When a free-standing (001) slab of polar orthorhombic (Pca21) HfO2 with 12 cation layers (bare slab, polar direction along c, face labels follow the polarization of the bulk-truncated structure) is calculated with r²SCAN+rVV10 (remark: this method missed its lab check; the film left that phase as it relaxed, and what it became depends on the search; the phase may yet survive in DFT; a lower form may have been missed), the relaxation of the metal-layer spacing d_7,8 compared with the bulk crystal (first layer on the positive side of the polarization) is 3.3 %, the relaxation of the metal-layer spacing d_8,9 compared with the bulk crystal (first layer on the positive side of the polarization) is 3.7 %, the relaxation of the metal-layer spacing d_9,10 compared with the bulk crystal (first layer on the positive side of the polarization) is 4.4 %, the relaxation of the metal-layer spacing d_10,11 compared with the bulk crystal (first layer on the positive side of the polarization) is 4.2 % and the relaxation of the metal-layer spacing d_11,12 compared with the bulk crystal (first layer on the positive side of the polarization) is 8.4 %.